DFT results

Within Stillinger-Weber (force field), Zn₄S₃Se (Pm, no. 6) (uniaxial strain ∥ [001]: -0.75%) is found to have an energy relative to the unstrained cell of 0.318 meV/atom and a uniaxial stress, positive in tension of -0.631 GPa.
Within MACE-MPA-0 (machine-learned potential), In₃PAsSb (Cm, no. 8) (ε_biax = -2.4% in the (001) plane) is found to have an energy relative to the unstrained cell of 7.514 meV/atom and a mean in-plane stress, positive in tension of -1.658 GPa.
Within PBEsol, an isolated sheet of Bi₅SbS₉ (+2% in-plane biaxial strain) is found to have an energy relative to the unstrained cell of 5.921 meV/atom and a mean in-plane stress, positive in tension of 1.717 N/m.
NaAgClBr (R3m, no. 160) (ε_biax = +2% in the (0001) plane) was studied in PBE+D3, where its energy relative to the unstrained cell equals 2.006 meV/atom and its mean in-plane stress, positive in tension equals 0.657 GPa.
MgZn4O5 (Cm) (+1% biaxial strain in the (100) plane) was studied in PET-OMAD-S (machine-learned potential), where its energy relative to the unstrained cell equals 1.422 meV/atom and its mean in-plane stress, positive in tension equals 1.883 GPa.
Within r2SCAN, Ce3Tl (Pm-3m) (+2% biaxial strain in the (001) plane) (remark: doubtful) is found to have an energy relative to the unstrained cell of 3.455 meV/atom and a mean in-plane stress, positive in tension of 1.404 GPa.
MgZnSe₂ (R3m, no. 160) (ε_biax = +0.75% in the (0001) plane) was studied in PET-MAD-S 1.6 (machine-learned potential), where its energy relative to the unstrained cell equals 0.917 meV/atom and its mean in-plane stress, positive in tension equals 0.779 GPa.
Within SevenNet-0 (machine-learned potential), hexagonal VSi₂ (uniaxially strained by -2.4% along [112̄0], zero transverse strain) is found to have an energy relative to the unstrained cell of 5.953 meV/atom and a uniaxial stress, positive in tension of -6.561 GPa.
WO₃ (P4/nmm, no. 129) (ε_biax = -1% in the (100) plane) was studied in MACE-MPA-0 (machine-learned potential), where its energy relative to the unstrained cell equals 2.223 meV/atom and its mean in-plane stress, positive in tension equals -2.506 GPa.
GaB₃As₂Sb₂ (P3m1, no. 156) (uniaxial strain ∥ [0001]: +1.6%) was studied in SevenNet-l3i5 (machine-learned potential), where its energy relative to the unstrained cell equals 2.394 meV/atom and its uniaxial stress, positive in tension equals 2.657 GPa.
Within r2SCAN, Si3Ge5 (Cm) (+0.5% biaxial strain in the (001) plane) is found to have an energy relative to the unstrained cell of 0.506 meV/atom and a mean in-plane stress, positive in tension of 0.867 GPa.
Within GFN1-xTB (tight binding), SiC4 (R3m) (+2% biaxial strain in the (0001) plane, other dimensions held) is found to have an energy relative to the unstrained cell of 14.39 meV/atom and a mean in-plane stress, positive in tension of 14.49 GPa.
Within LDA, In₅P₂As₂Sb (Imm2, no. 44) (ε_biax = -3% in the (001) plane) is found to have an energy relative to the unstrained cell of 13.30 meV/atom and a mean in-plane stress, positive in tension of -2.658 GPa.
Within MACE-MPA-0+D3(BJ) (machine-learned potential), AlGa₃Sb₄ (P4̄3m, no. 215) (-3.6% biaxial strain in (110), no Poisson relaxation) is found to have an energy relative to the unstrained cell of 33.77 meV/atom and a mean in-plane stress, positive in tension of -5.645 GPa.
Within MEAM (force field), L12 TiPt3 (Pm-3m) (+1.2% biaxial strain in the (001) plane) is found to have an energy relative to the unstrained cell of 3.420 meV/atom and a mean in-plane stress, positive in tension of 2.885 GPa.
Within LDA, SnGeSi4 (Imm2) (-2.25% biaxial strain in the (001) plane, other dimensions held) is found to have an energy relative to the unstrained cell of 13.98 meV/atom and a mean in-plane stress, positive in tension of -4.695 GPa.